Calculated properties

* LaAu2In (P63/mmc, hexagonal): DFT (PBEsol) volume 23.0 Å³/atom